At the SevenNet-0 (machine-learned potential) level, V2WRh (space group P4/mmm) shows a c$_{44}$ of 53.40 GPa, a Poisson's ratio (Voigt–Reuss–Hill average) of 0.407, a longitudinal acoustic velocity (polycrystalline average) of 4.971 km s⁻¹, a v$_t$ (polycrystal) of 1.970 km s⁻¹ and an elastic-constant Debye temperature T$_D$ of 273.6 K.